{"formula": "RbHS", "sg": "P21/m", "xc": "HSE06+BSE", "binding energy of the lowest Q = 0 exciton [eV]": 0.742, "lowest dipole-allowed exciton energy [eV]": 3.496, "real part of the complex refractive index at 589 nm with excitonic effects": 1.892}